First-principles data

Q: What does PBEsol give for Ca2ScNbO6 in Pmm2 (remark: doubtful)?
A: The electron effective mass m* is 0.95 m₀.

Q: What does PBEsol give for Pb2SbTaO6 in Amm2, #38?
A: The electron effective mass m* is 0.61 m₀.

Task: estimate the LAK result for ScInAl2N4 in P-42m.
Answer: electron effective mass m* 0.30 m₀

Task: estimate the LDA result for a free-standing 2D crystal of V2MoO8 (vanadium molybdenum oxide) (uniaxial strain of +1% parallel to the shortest primitive vector).
Answer: electron effective mass m* 0.90 m₀

Q: What does revTPSS give for Na3BN2 in P21/c (-1.6% biaxial strain in the (100) plane)?
A: The electron effective mass m* is 0.44 m₀.

Task: estimate the vdW-DF-cx result for strontium dioxide (SrO2) in I4/mmm, #139.
Answer: electron effective mass m* 1.02 m₀

Task: estimate the LDA result for Mo4Se7Te in Pm, #6 (+1.5% equibiaxial strain in (001)) (remark: doubtful).
Answer: electron effective mass m* 0.91 m₀

Q: What does rSCAN give for BaPbHfZrO6 in Pmmm (-2% uniaxial strain along [010])?
A: The electron effective mass m* is 0.61 m₀.